Calculated properties

| crystal | system | functional | remark | ¹¹⁵In NQCC (C_Q) [MHz] |
|---|---|---|---|---|
| low-density a-InGaZnO$_4$ model with ρ = 5.24 g·cm⁻³ | In atom (bonded to 5 O at 2.05 to 2.17 Å), melt-quench model no. 7, without defects | HSE06 on r²SCAN geometries | such values missed their lab check, which had only other elements; a learned potential made the glass | 216 |